Calculated properties

compound; symmetry; system; theory; remark; result
HfZrO4 (hafnium zirconate); Pc, No. 7; Y_{Hf}–Y_{Zr}, polar orthorhombic, layer-by-layer Hf/Zr ordering on (001), defect charge 0; r²SCAN; such values missed their lab check; "ΔEB(O 1s) w.r.t. perfect bulk (initial-state approx., 1 atom, 1.2 Å from defect center) -0.36 eV; ΔEB(O 1s) w.r.t. perfect bulk (initial-state approx., 1 atom, 1.8 Å from defect center) -0.30 eV; ΔEB(O 1s) w.r.t. perfect bulk (initial-state approx., 1 atom, 2.4 Å from defect center) -0.30 eV; oxygen 1s initial-state core-level shift (CLS) in binding energy with respect to the pristine crystal, for the one atom with the lower value among 2 inequivalent types 2.8 Å from the center of the defect -0.26 eV; initial-state O 1s core-level shift (CLS, binding-energy scale) from pristine bulk for one atom in the shell 2.8 Å from the defect center, higher in value of the shell's 2 site classes -0.10 eV; ΔEB(O 1s) w.r.t. perfect bulk (initial-state approx., 1 atom, 2.9 Å from defect center) -0.33 eV"
monoclinic hafnium(IV) oxide; P2_1/c, No. 14; Ba_{Hf}–F_{i}, charge state -3, at the O site coordinated by 3 Hf at 2.04–2.14 Å; r²SCAN; such values missed their lab check; "ΔEB(O 1s) w.r.t. perfect bulk (initial-state approx., 1 atom, 1.3 Å from defect center) -1.70 eV; ΔEB(O 1s) w.r.t. perfect bulk (initial-state approx., 1 atom, 2.7 Å from defect center) -1.09 eV; oxygen 1s initial-state core-level shift (CLS) in binding energy with respect to the pristine crystal, for the one atom with the lower value among 2 inequivalent types 2.9 Å from the center of the defect -0.69 eV; initial-state O 1s core-level shift (CLS, binding-energy scale) from pristine bulk for one atom in the shell 2.9 Å from the defect center, higher in value of the shell's 2 site classes -0.60 eV; oxygen 1s initial-state core-level shift (CLS) in binding energy with respect to the pristine crystal, for the one atom with the lower value among 2 inequivalent types 3.0 Å from the center of the defect -1.26 eV; initial-state O 1s core-level shift (CLS, binding-energy scale) from pristine bulk for one atom in the shell 3.0 Å from the defect center, higher in value of the shell's 2 site classes -0.62 eV"
β-gallium sesquioxide; -; Ca_{Ga}–F_{O}, 0 charge state, on the oxygen site coordinated by 3 Ga at 1.84 to 1.94 Å and the gallium site coordinated by 6 O at 1.94 to 2.07 Å; r²SCAN; such values missed their lab check; "ΔEB(O 1s) w.r.t. perfect bulk (initial-state approx., 1 atom, 2.4 Å from defect center) -0.24 eV; oxygen 1s initial-state core-level shift (CLS) in binding energy with respect to the pristine crystal, for the one atom with the lower value among 2 inequivalent types 2.5 Å from the center of the defect -0.87 eV; initial-state O 1s core-level shift (CLS, binding-energy scale) from pristine bulk for one atom in the shell 2.5 Å from the defect center, higher in value of the shell's 2 site classes -0.52 eV; ΔEB(O 1s) w.r.t. perfect bulk (initial-state approx., 1 atom, 2.7 Å from defect center) -0.79 eV; ΔEB(O 1s) w.r.t. perfect bulk (initial-state approx., 1 atom, 2.8 Å from defect center) 0.50 eV; ΔEB(O 1s) w.r.t. perfect bulk (initial-state approx., 1 atom, 3.0 Å from defect center) 0.17 eV"